First-principles data

thermal ALD of Mo on Mo(110) from Mo((CH3)3CN)2(N(CH3)2)2, then CH3CH2I, then H2, doses: 10 Pa for 2 s then 100 Pa for 10 s then 100 Pa for 10 s, with 5 s purges by a mean-field microkinetic model on r2SCAN+rVV10//rev-vdW-DF2 (worse than guessing on published processes) (remark: this model missed its lab check; the model has no sink for the precursor's carbon, so any that stays limits growth; no growth of Mo, with solid MoC favoured; that may be false, as this functional puts deposition too far uphill) → net growth per cycle (GPC) of Mo at 100 °C 0.00 atoms/nm², net growth per cycle (GPC) of Mo at 200 °C 0.00 atoms/nm², net growth per cycle (GPC) of Mo at 300 °C 0.00 atoms/nm², net growth per cycle (GPC) of Mo at 400 °C 0.00 atoms/nm²